Calculated properties

1. Ca4Pd2Au5 (P2/m): r²SCAN absorption of a small sphere in water (400 to 700 nm) 24 μm²/μm³, absorption of a small sphere in water (700 to 1350 nm) 9.3 μm²/μm³
2. Ca2Zn2In (Immm): r²SCAN absorption of a small sphere in water (400 to 700 nm) 23 μm²/μm³, absorption of a small sphere in water (700 to 1350 nm) 4.9 μm²/μm³
3. LaAu2GeSi (I4mm): r²SCAN absorption of a small sphere in water (400 to 700 nm) 14 μm²/μm³, absorption of a small sphere in water (700 to 1350 nm) 6.2 μm²/μm³
4. Ca4ScTa3N8 (R-3m): r²SCAN absorption of a small sphere in water (400 to 700 nm) 4.2 μm²/μm³, absorption of a small sphere in water (700 to 1350 nm) 25 μm²/μm³
5. SrCaSn2As2 (P4mm): r²SCAN+rVV10 absorption of a small sphere in water (400 to 700 nm) 21 μm²/μm³, absorption of a small sphere in water (700 to 1350 nm) 9.4 μm²/μm³
6. CaAuInAl (Cmc21): r²SCAN absorption of a small sphere in water (400 to 700 nm) 12 μm²/μm³, absorption of a small sphere in water (700 to 1350 nm) 6.1 μm²/μm³
7. La6Ge2AsS3 (C2/m): r²SCAN+rVV10 absorption of a small sphere in water (400 to 700 nm) 14 μm²/μm³, absorption of a small sphere in water (700 to 1350 nm) 8.0 μm²/μm³
8. Ca3Pd7Au2 (R-3m): r²SCAN absorption of a small sphere in water (400 to 700 nm) 20 μm²/μm³, absorption of a small sphere in water (700 to 1350 nm) 4.2 μm²/μm³
9. NbPt6Cu (P4/mmm): r²SCAN absorption of a small sphere in water (400 to 700 nm) 8.6 μm²/μm³, absorption of a small sphere in water (700 to 1350 nm) 2.9 μm²/μm³
10. ZrTi4N (C2/c): r²SCAN absorption of a small sphere in water (400 to 700 nm) 14 μm²/μm³, absorption of a small sphere in water (700 to 1350 nm) 4.3 μm²/μm³
11. Ca2PtCu3Ga4 (P-4m2): r²SCAN absorption of a small sphere in water (400 to 700 nm) 28 μm²/μm³, absorption of a small sphere in water (700 to 1350 nm) 3.5 μm²/μm³
12. Rh6In2Sn3B2 (P-62m): r²SCAN absorption of a small sphere in water (400 to 700 nm) 16 μm²/μm³, absorption of a small sphere in water (700 to 1350 nm) 5.7 μm²/μm³
13. Sc4SbTe3 (I4/mmm): r²SCAN+rVV10 absorption of a small sphere in water (400 to 700 nm) 14 μm²/μm³, absorption of a small sphere in water (700 to 1350 nm) 18 μm²/μm³
14. Ba2SrPt9 (R-3m): r²SCAN absorption of a small sphere in water (400 to 700 nm) 17 μm²/μm³, absorption of a small sphere in water (700 to 1350 nm) 4.2 μm²/μm³
15. La4P3F (Cmmm): r²SCAN+rVV10 absorption of a small sphere in water (400 to 700 nm) 11 μm²/μm³, absorption of a small sphere in water (700 to 1350 nm) 19 μm²/μm³
16. Y3Ir2Ge4 (C2/m): r²SCAN absorption of a small sphere in water (400 to 700 nm) 14 μm²/μm³, absorption of a small sphere in water (700 to 1350 nm) 5.6 μm²/μm³
17. MgZr4Ru5 (P4/mmm): r²SCAN absorption of a small sphere in water (400 to 700 nm) 10 μm²/μm³, absorption of a small sphere in water (700 to 1350 nm) 5.6 μm²/μm³
18. Zr3N (Cmme): r²SCAN absorption of a small sphere in water (400 to 700 nm) 17 μm²/μm³, absorption of a small sphere in water (700 to 1350 nm) 4.7 μm²/μm³
19. YNi5Al7 (Imm2): r²SCAN absorption of a small sphere in water (400 to 700 nm) 15 μm²/μm³, absorption of a small sphere in water (700 to 1350 nm) 5.2 μm²/μm³
20. TbPdZn (P-62m): r²SCAN absorption of a small sphere in water (400 to 700 nm) 22 μm²/μm³, absorption of a small sphere in water (700 to 1350 nm) 5.4 μm²/μm³
21. Ti2Nb8Rh (C2/m): r²SCAN absorption of a small sphere in water (400 to 700 nm) 13 μm²/μm³, absorption of a small sphere in water (700 to 1350 nm) 3.2 μm²/μm³
22. BaSrCa2Au (P4/mmm): r²SCAN absorption of a small sphere in water (400 to 700 nm) 59 μm²/μm³, absorption of a small sphere in water (700 to 1350 nm) 7.3 μm²/μm³
23. YPd4As2 (Cmmm): r²SCAN absorption of a small sphere in water (400 to 700 nm) 19 μm²/μm³, absorption of a small sphere in water (700 to 1350 nm) 6.2 μm²/μm³
24. Ba2Mg15In2 (R-3m): r²SCAN absorption of a small sphere in water (400 to 700 nm) 11 μm²/μm³, absorption of a small sphere in water (700 to 1350 nm) 2.5 μm²/μm³